First-principles data

crystal, space group, case, experiment, method, remark, result
GeO, P63mc, -, -, DFT-LDA, -, lowest zone-center optical phonon frequency (negative if imaginary) 39.54 1/cm
L12-ordered AgCu3, -, -, -, EAM (force field), -, lowest zone-center optical phonon frequency (negative if imaginary) 118.2 1/cm
TiAl2, Cmmm, +2.25% shear strain between [100] and [001], -, r²SCAN, -, lowest zone-center optical phonon frequency (negative if imaginary) 225.0 1/cm
Sr-Ca-Au-Zn compound SrCaAu2Zn, Imm2, -, -, PET-MAD-S 1.6 (machine-learned potential), -, lowest zone-center optical phonon frequency (negative if imaginary) 54.92 1/cm
silicon ditelluride (SiTe2), Ibam, -0.75% biaxial strain in the (001) plane, -, r²SCAN+D3(BJ), -, lowest zone-center optical phonon frequency (negative if imaginary) 46.57 1/cm
titanium niobium germanide (Ti2NbGe6), C222, -, -, PET-MAD-S 1.6 (machine-learned potential), -, lowest zone-center optical phonon frequency (negative if imaginary) 106.9 1/cm
potassium hexafluoroniobate(V) (KNbF6), Fm-3m, -, -, N12, -, lowest zone-center optical phonon frequency (negative if imaginary) 31.50 1/cm
chromium(III) phosphide (CrP), Cmcm, -, -, GGA-PBEsol, -, lowest zone-center optical phonon frequency (negative if imaginary) 144.1 1/cm
Heusler CrFe2Ga, -, -, -, GGA-PBEsol, -, lowest zone-center optical phonon frequency (negative if imaginary) 211.3 1/cm
manganese fluorotitanate (MnTiF6), Fm-3m, -, -, GGA-PBEsol, doubtful: two programs disagree under PBEsol, lowest zone-center optical phonon frequency (negative if imaginary) -26.69 1/cm
Ta-Mo-Pt compound TaMoPt2, Pmmm, -, -, MACE-MPA-0 (machine-learned potential), -, lowest zone-center optical phonon frequency (negative if imaginary) 86.23 1/cm
beta-cristobalite silicon(IV) oxide, I-42d, +3% uniaxial strain along [100], -, r²SCAN, -, lowest zone-center optical phonon frequency (negative if imaginary) 108.8 1/cm
cesium titanium selenide (Cs2TiSe3), Cmcm, on the lattice of Cs2ZrSe3, -, HSE, -, lowest zone-center optical phonon frequency (negative if imaginary) 19.36 1/cm
MgBeGe2Sb4, I-4, -, -, GGA-PBEsol, -, lowest zone-center optical phonon frequency (negative if imaginary) 47.31 1/cm
Y2BiO2, I4/mmm, -, -, GGA-PBEsol, -, lowest zone-center optical phonon frequency (negative if imaginary) 62.16 1/cm
alpha-zinc diphosphide, P43212, "-2.25% uniaxial strain along [001], other dimensions held", -, GGA-PBEsol, -, lowest zone-center optical phonon frequency (negative if imaginary) 57.32 1/cm
Nb-W-Mo compound NbW4Mo, C2/m, -1.5% uniaxial strain along [010], -, r²SCAN, -, lowest zone-center optical phonon frequency (negative if imaginary) 145.0 1/cm
C3BrN, P21/m, at 2 GPa, -, PET-MAD-S 1.6+D3(BJ) (machine-learned potential), -, lowest zone-center optical phonon frequency (negative if imaginary) 39.62 1/cm
YGeS, P4/nmm, -, -, r²SCAN, -, lowest zone-center optical phonon frequency (negative if imaginary) 78.98 1/cm
Hf2MoSiC4, P3m1, -, -, GGA-PBEsol, -, lowest zone-center optical phonon frequency (negative if imaginary) 26.08 1/cm
Be2Mg2SeTe3, P-4m2, on the lattice of Be2Mg2STe3, -, r²SCAN, -, lowest zone-center optical phonon frequency (negative if imaginary) 34.62 1/cm
HfVAl2, I4/mmm, -, -, HISS, -, lowest zone-center optical phonon frequency (negative if imaginary) 31.21 1/cm
boron nitride (BN), F-43m, +0.5% biaxial strain in the (111) plane, "unstrained BN (cubic, F-43m): thermal conductivity 6 W/(cm K) (polycrystal); unstrained BN (zincblende, F-43m): thermal conductivity 7.6 W/(cm K) (298 K)", GGA-PBEsol, -, lowest zone-center optical phonon frequency (negative if imaginary) 1030 1/cm; direction-averaged lattice contribution to the thermal conductivity at 300 K 821.4 W/(m K); lattice thermal conductivity perpendicular to the c axis at 300 K 813.8 W/(m K); c-axis lattice thermal conductivity at 300 K 836.8 W/(m K); isotropic average of the lattice thermal conductivity tensor at 300 K in the absence of isotopic disorder 1724 W/(m K)
Ba2Ag2SeTeF2, P4mm, -1.5% biaxial strain in the (100) plane, -, PET-MAD-S 1.6 (machine-learned potential), -, lowest zone-center optical phonon frequency (negative if imaginary) 52.86 1/cm
La2CP3, Imm2, -, -, PET-OMAD-S (machine-learned potential), -, lowest zone-center optical phonon frequency (negative if imaginary) -209.8 1/cm
Nb-Mo compound NbMo5, Cmmm, -, -, HSE, -, lowest zone-center optical phonon frequency (negative if imaginary) 151.6 1/cm
Ta-Sc-Ru compound TaSc2Ru3, P4/mmm, on the lattice of TaTi2Ru3, -, HSE, -, lowest zone-center optical phonon frequency (negative if imaginary) 102.9 1/cm
silver cadmium gallium selenide (AgCd2GaSe4), Pmn21, on the lattice of AgCd2GaS4, -, r²SCAN, -, lowest zone-center optical phonon frequency (negative if imaginary) -25.93 1/cm
La-Y-Cu-Ga compound LaYCu2Ga6, Amm2, -, -, r²SCAN, -, lowest zone-center optical phonon frequency (negative if imaginary) 73.47 1/cm
ordered In0.25Ga0.75P, P3m1, -1.2% biaxial strain in the (10-10) plane, -, r²SCAN, -, lowest zone-center optical phonon frequency (negative if imaginary) 52.24 1/cm
ordered SrS0.25Se0.75, R-3m, -, -, GGA-PBEsol, -, lowest zone-center optical phonon frequency (negative if imaginary) 62.85 1/cm; direction-averaged lattice contribution to the thermal conductivity at 300 K 7.406 W/(m K); lattice thermal conductivity perpendicular to the c axis at 300 K 7.540 W/(m K); c-axis lattice thermal conductivity at 300 K 7.138 W/(m K); isotropic average of the lattice thermal conductivity tensor at 300 K in the absence of isotopic disorder 7.626 W/(m K)
strontium ruthenium iridium arsenide (SrRuIrAs2), I-4m2, -, -, PET-OMAD-S (machine-learned potential), -, lowest zone-center optical phonon frequency (negative if imaginary) 90.43 1/cm